DFT results

r2SCAN predicts that PdCoLa2N [P4/mmm] has a La 5d orbital occupancy per atom of 2.0, a centre of gravity of the occupied La 5d states with respect to the Fermi energy of -2.37 eV, a La 4f orbital occupancy per atom of 0.2, a centre of gravity of the occupied La 4f states with respect to the Fermi energy of -2.14 eV, a Co 3d orbital occupancy per atom of 7.6 and a centre of gravity of the occupied Co 3d states with respect to the Fermi energy of -2.13 eV.